Compound, Space group, Theory, Result
PtPd2NiSi3Ge, "Pm, monoclinic", PBEsol, mean distance from Ge to its 6 nearest neighbours 2.525 Å; mean distance from Si to its 6 nearest neighbours 2.469 Å
MgGe2ZnO4, "Cmmm, orthorhombic", PBE, mean distance from Ge to its 6 nearest neighbours 2.299 Å
PtPd2NiSiGe3, "Pm, monoclinic", PBEsol, mean distance from Ge to its 6 nearest neighbours 2.536 Å; mean distance from Si to its 6 nearest neighbours 2.467 Å
TiGe3O8, P2, PBEsol, mean distance from Ge to its 6 nearest neighbours 1.908 Å; mean distance from Ti to its 6 nearest neighbours 1.957 Å
SnHf2GeO8, "P2, monoclinic", r2SCAN, mean distance from Ge to its 6 nearest neighbours 1.923 Å; mean distance from Hf to its 6 nearest neighbours 2.081 Å
SnGeSi2O8, "Pm, monoclinic", PBEsol, mean distance from Ge to its 6 nearest neighbours 1.893 Å; mean distance from Sn to its 6 nearest neighbours 2.025 Å
SnHfGeSiO8, "Pm, monoclinic", PBEsol, mean distance from Ge to its 6 nearest neighbours 1.925 Å; mean distance from Hf to its 6 nearest neighbours 2.047 Å
SnGeSe4, P21/c, PBEsol, mean distance from Ge to its 6 nearest neighbours 2.781 Å
SnGeSi6O16, "C2/m, monoclinic", PBEsol, mean distance from Ge to its 6 nearest neighbours 1.902 Å; mean distance from Sn to its 6 nearest neighbours 1.990 Å
ZrSiGe2O8, "P2/m, monoclinic", PBEsol, mean distance from Ge to its 6 nearest neighbours 1.909 Å; mean distance from Si to its 6 nearest neighbours 1.831 Å
HfGe3O8, "P2/m, monoclinic", PBEsol, mean distance from Ge to its 6 nearest neighbours 1.914 Å
Sn2SiGeO8, Immm, LDA, mean distance from Ge to its 6 nearest neighbours 1.906 Å
Sn4PbGeTe6, "C2/m, monoclinic", r2SCAN, mean distance from Ge to its 6 nearest neighbours 3.067 Å; mean distance from Pb to its 6 nearest neighbours 3.220 Å